## rhombohedral Hg2Mg2S3Se (R3m)
PET-OMat-S (machine-learned potential) results
formation energy: -0.8 eV per atom

## hexagonal CHfTeZr (P6_3mc)
PET-MAD-S 1.6 (machine-learned potential) results
formation energy: -1.0 eV per atom

## Zr3Pd4Bi3As (I222)
HSE06 hybrid DFT results
volume: 23 Å³ per atom

## trigonal Mn6N (P-31m), -0.8% biaxial strain in the (0001) plane
r2SCAN meta-GGA results
density of states within about 0.2 eV of the Fermi level: 1.008 states/eV per atom
energy relative to the unstrained cell: 2.124 meV/atom
mean in-plane stress, positive in tension: -4.401 GPa